compound, symmetry, method, remark, result
rhombohedral TlLuSe2, "R-3m, no. 166", PBE, -, formation energy -1.33 eV per atom
orthorhombic NbOTe, "Pmmn, no. 59", r²SCAN+rVV10, -, density 6.25 g/cm³; energy above competing phases 260 meV/atom; cohesive energy 5.47 eV/atom; states at Fermi level 0.37 per eV per atom
monoclinic LiCr2F6, "Pc, no. 7", r²SCAN+U, -, volume 11.3 Å³ per atom
monoclinic Ba12Ho7AlO24, "P2, no. 3", HSE06, 4f levels left out, calculated band gap 4.71 eV
rhombohedral NaMnTiCl7, "R3, no. 146", PBE, -, largest atomic moment 4.01 μB; magnetisation 0.00 T; lead of parallel spins over the best other order 0.0 meV per magnetic atom
U2Mn, P6/mmm, r2SCAN, -, bulk modulus 125 GPa
trigonal AlAsO3, "P-31c, no. 163", r²SCAN+D4, -, volume 12.4 Å³ per atom
cubic AgIrTe2, "Fd-3m, no. 227", r2SCAN, -, volume 23.1 Å³ per atom
BaAg2ZrS4, I222, r2SCAN, -, calculated band gap 1.22 eV
orthorhombic Cs2AgBi, "Cmcm, no. 63", PBE, -, volume 46.1 Å³ per atom
K2LiNbF6, I4/mmm, r2SCAN, -, largest atomic moment 0.98 μB; magnetisation 0.00 T; lead of parallel spins over the best other order -1 meV per magnetic atom
KFeRuO4, I-4, PBE, -, net magnetic moment 0.14 μB per atom